Simulation summary

Within DFT (r2SCAN), the (103) surface of NpAu2Si2 [I4/mmm] (ending in Au over Si) is found to have a local magnetic moment of the topmost Np atoms of 3.74 μ_B. the (10-10) SrCaVF6 surface [P-31c] (VF2 (out of CaVF2) termination above 2 F, Ca (out of CaVF2) and 2 F) was studied in r2SCAN+U, where its local magnetic moment of the topmost V atoms equals 2.17 μ_B. the (11-20) UFe3B2 surface [P6/mmm] (half a layer of Fe termination above UFeB2) was studied in DFT (r2SCAN), where its local magnetic moment of the topmost Fe atoms equals 2.55 μ_B and its local magnetic moment of the topmost U atoms equals 2.21 μ_B. the (1 0 0) HfVF6 surface [C2/m] (half a layer of F termination above 2 F and HfV) was studied in r2SCAN+U, where its local magnetic moment of the topmost V atoms equals 2.24 μ_B. the (1 0 0) UMoC2 surface [Pnma] (UMo termination above C) was studied in DFT (r2SCAN), where its local magnetic moment of the topmost U atoms equals 1.81 μ_B. Within DFT (r2SCAN), the (1 1 0) ZrCoIrIn surface [F-43m] (ZrCoIrIn termination above ZrCoIrIn) is found to have a local magnetic moment of the topmost Co atoms of 1.63 μ_B. the (10-11) GdNi4B surface [P6/mmm] (half a layer of Gd termination above Ni) was studied in DFT (r2SCAN), where its local magnetic moment of the topmost Gd atoms equals 7.06 μ_B. the (1 1 0) Mn3RhN antiperovskite surface (half a layer of Mn termination above MnRhN) was studied in DFT (r2SCAN), where its local magnetic moment of the topmost Mn atoms equals 3.79 μ_B.